Formula	Case	Functional	Remark	Mean nearest-neighbor distance of Zr [Å]	Shortest nearest-neighbor distance of Zr [Å]	Longest nearest-neighbor distance of Zr [Å]	Displacement of Zr from the lattice site [Å]	Mean nearest-neighbor distance of the replaced atom in the undoped host [Å]
MgZnO2:Zr (space group Pmc2₁) with Zr substituting 6.25% of Mg, [Zr_Mg] = 1.3×10²¹ cm⁻³	ordered alloy, periodic array of neutral dopants, at the undoped r2SCAN lattice, site symmetry m	DFT (r2SCAN)	not checked against measurements	1.986	1.983	1.994	0.11	1.964